Calculated properties

Ir1 Mo2 Ni1 (space group Cmmm) by r²SCAN+rVV10 (remark: doubtful: it includes the strain energy of another functional's geometry) -> formation energy -0.12 eV per atom
Ag3 In1 Sb2 (space group I4/mmm) by r²SCAN+rVV10 (remark: doubtful: it includes the strain energy of another functional's geometry) -> formation energy 0.15 eV per atom